Simulation summary

LAK on r2SCAN geometries predicts that an O atom (bonded to 2 In and 1 Ga at 1.89 to 2.21 Å) in a-InGaO (In:Ga = 3:1) (quenched, defect-free, sample ID 6) (remark: such values missed their lab check; a learned potential made the glass) has a ¹⁷O QCC (C_Q) of 3.73 MHz.